formula	symmetry	functional	K$_0$ [GPa]
Al6 Ni1 Rh3	P3m1	PBEsol	154
Pd3Te4	R-3m	PET-OMAD-S (machine-learned potential)	68